Simulation summary

When the Fe-Ti-In compound Fe₂TiIn (P4/mmm) is calculated with r2SCAN, the real part of the dielectric constant at a wavelength of 633 nm is -4.3 and the imaginary part of the dielectric function at 633 nm is 16.
When Cs₃ScPu₂Te₆ (cesium scandium plutonium telluride) (C2/m) is calculated with r2SCAN+rVV10, the DOS effective mass m_d* of the conduction band is 11 m₀, the conduction-band effective DOS at 300 K is 9.6e+20 cm^-3, the splitting between the lowest CB and the next like-spin CB is 0.00 eV, the effective mass (holes) is 0.72 m₀, the hole density-of-states effective mass is 0.99 m₀ and the N_v at 300 K is 2.5e+19 cm^-3.
We ran r2SCAN on the V-W-Mo compound V₂W₃Mo₂ (C2/m) and found that its avg. Bader vol. (V) is 11.1 Å^3, its avg. Bader vol. (W) is 16.8 Å^3 and its avg. Bader vol. (Mo) is 16.4 Å^3.
We ran r2SCAN on the Sc-Cu-Au-Ga compound ScCuAuGa (F-43m) and found that its Sc 3d partial density of states at the Fermi level per eV per Sc atom is 0.66, its Cu 3d partial density of states at the Fermi level per eV per Cu atom is 0.099, its Au 5d partial density of states at the Fermi level per eV per Au atom is 0.080, its Ga 4s partial density of states at the Fermi level per eV per Ga atom is 0.026 and its Ga 4p partial density of states at the Fermi level per eV per Ga atom is 0.30.
When Er₂Zn(SO₄)₂(TeO₃)₂ (P-1) is calculated with r2SCAN, the avg. Bader vol. (Er) is 12.4 Å^3, the avg. Bader vol. (Zn) is 8.4 Å^3, the avg. Bader vol. (Te) is 18.8 Å^3, the avg. Bader vol. (S) is 3.5 Å^3 and the avg. Bader vol. (O) is 14.5 Å^3.
When TbBr2Cl (C2/m) is calculated with r2SCAN+rVV10, the effective electron mass at 18° to the a direction is 1.0 m₀, the electron effective mass along b is 1.5 m₀ and the electron effective mass at 18° from c* is 1.7 m₀.
We ran r2SCAN+U on Ba2MgV2Si4O14 (P1) and found that its hull distance is 93 meV atom⁻¹ and its volumetric mass density is 3.97 g/cm³.
We ran r2SCAN on B33 TiNi and found that its lightness (L*) is 77, its CIELAB a* (+ red, − green) is 2, its CIELAB b* (+ yellow, − blue) is -1 and its CIELAB chroma is 2.